Calculated properties

scheelite-type sodium periodate in I4_1/a
functional: r2SCAN meta-GGA
density: 4.25 g/cm³
energy above competing phases: 111 meV/atom
cohesive energy: 2.97 eV/atom
experimental value: density = 4.174 g/cm³ (scheelite type, single crystal, X-ray density, X-ray diffraction)

BaMg(CO3)2 in R3m
functional: r2SCAN meta-GGA
density: 3.55 g/cm³
energy above competing phases: 54 meV/atom
cohesive energy: 5.88 eV/atom
experimental value: BaMg(CO3)2 (norsethite, R32): density = 3.74 g/cm³ (single crystal, natural)